DFT results

PET-MAD-S 1.6 (machine-learned potential) gives Al substituting for Si (next to 1 Ge, 4 Mo, 4 Si and 1 W) in W2MoGe3Si3 in Fmm2 (1 in 12) a substitution energy E_sub of 0.00 eV.